DFT results

formula, symmetry, functional, remark, result
Ba4SbI5, Cmmm, r2SCAN+rVV10, the crystal is unstable, energy to give off solid I 2.33 eV per atom
I2 Te1 Th1, C2/m, r2SCAN+D4, -, energy to give off solid I 1.24 eV per atom
gamma-cesium lead iodide, Pnma, r2SCAN+rVV10, the crystal is unstable, energy to give off solid I 1.12 eV per atom
2D layered perovskite cesium antimony iodide, -, r2SCAN+rVV10, -, energy to give off solid I 0.60 eV per atom; mass that the first step gives off as I 42.7 %
CsGeI₃ (cesium germanium iodide), R3m, r2SCAN+rVV10, -, energy to give off solid I 0.53 eV per atom; mass that the first step gives off as I 43.3 %